Simulation summary

triclinic HgMoCl$_6$ in P$\bar{1}$; r2SCAN+U+rVV10; energy above the convex hull 33 meV per atom; crystal density 4.11 g/cm3; formation energy with SOC -0.916 eV per atom